LiZrNO (Pmmn, orthorhombic)
functional: PBEsol
static relative permittivity: 36

SrGa2O4 (Fd-3m, cubic)
functional: r2SCAN
static relative permittivity: 12
expt.: SrGa2O4 (P21/c): static permittivity = 9.2 (ceramic, microwave frequency, sintered at 1275 C)

RbScTe2 (R-3m, rhombohedral), uniaxial strain ∥ [1-100]: +1%, transverse dimensions constant
functional: r2SCAN
static relative permittivity: 14

Rb4HCl3 (Cmmm, orthorhombic), external pressure of 2 GPa
functional: r2SCAN
static relative permittivity: 5